| Compound | System | Functional | Remark | Isotropic O-17 hyperfine coupling of the atom with the most spin (charge state +2) [MHz] |
|---|---|---|---|---|
| interstitial O near the a-SiO2/a-InGaZnO4 interface (model 2) | 4.0 Å into the amorphous InGaZnO4 from interface 2, bonded to 2 In + 1 Zn at charge +2, bonded to 2 In + 1 Zn at charge -2 | DFT-HSE06 | one site in one model; the defect moves or rebonds away from this site; this method missed its lab check | -27.8 |